r²SCAN on HSE06 geometries predicts that Se on O's site in α-quartz SiO2 (P3221) (charge +1, spin 1/2, about C1 symmetry, nucleus: Se with 2 Si at 2.28 to 2.30 Å, part of the defect and with the most spin) (remark: the isotropic part lacks core polarization; in a test radical the isotropic part was over 25% off the all-electron value) has a Fermi contact hyperfine parameter a of ⁷⁷Se of 15.5 MHz and a ⁷⁷Se dipolar hyperfine constant T (A∥ = A_iso + 2T) of 419 MHz.